At the r²SCANh level, ZnAlSbTe [Pmn21] shows a formation energy per atom of -0.45 eV/atom.
At the r²SCAN+rVV10 level, LiBi [P4/mmm] shows a formation energy per atom of -0.41 eV/atom.
According to r²SCAN+rVV10, Ca2Sb2Te5 [P-3m1] has a formation energy per atom of -0.89 eV/atom.
At the r²SCAN+rVV10 level, Zn2Ge2AsP3 [C2] shows a formation energy per atom of -0.26 eV/atom.
According to r2SCAN meta-GGA, Ho5GaS4 [I4/m] has a formation energy per atom of -2.00 eV/atom.
According to r2SCAN meta-GGA, BiSc3Te2 [Immm] has a formation energy per atom of -1.13 eV/atom.
According to r2SCAN meta-GGA, TaSn2 [Fddd] has a formation energy per atom of 0.01 eV/atom.
According to r²SCAN+rVV10, CaTi2SnO6 [Pmn21] has a formation energy per atom of -2.97 eV/atom.
According to r2SCAN meta-GGA, Ti2IrGa3 [P63/mmc] has a formation energy per atom of -0.60 eV/atom.
At the r2SCAN meta-GGA level, TbCo4Ga [P6/mmm] shows a formation energy per atom of -0.24 eV/atom.
At the r²SCAN+rVV10 level, Nd4O4Se3 [Amm2] shows a formation energy per atom of -3.06 eV/atom.
At the HSE06 hybrid DFT level, GeAsN3 [P21] shows a formation energy per atom of 0.37 eV/atom.
At the r2SCAN meta-GGA level, Bi3AsSe3 [P21/m] shows a formation energy per atom of -0.27 eV/atom.
According to r2SCAN meta-GGA, Zn4OS3 [P-43m] has a formation energy per atom of -1.07 eV/atom.
At the r²SCAN+rVV10 level, Ba4Pt2Br [R-3m] shows a formation energy per atom of -1.13 eV/atom.
According to PBE0, olivine-type calcium orthogermanate has a formation energy per atom of -2.67 eV/atom.
According to r²SCANh, ZnAlPS [R3m] has a formation energy per atom of -0.91 eV/atom.
At the r2SCAN meta-GGA level, Zr6ON [R32] shows a formation energy per atom of -1.28 eV/atom.
According to r2SCAN meta-GGA, BaCa2Y6O12 [P-6] has a formation energy per atom of -3.61 eV/atom.
According to vdW-DF-cx, Na3HgF6 [R3] has a formation energy per atom of -2.14 eV/atom.
At the r2SCAN meta-GGA level, Sr2Zn5Si3 [P4mm] shows a formation energy per atom of -0.36 eV/atom.
According to r2SCAN meta-GGA, Y3ScS6 [Pnnm] has a formation energy per atom of -2.35 eV/atom.
At the r²SCAN+rVV10 level, In4Se3S [R3m] shows a formation energy per atom of -0.66 eV/atom.
According to r2SCAN meta-GGA, Y2Ir2Sn [C2/c] has a formation energy per atom of -0.91 eV/atom.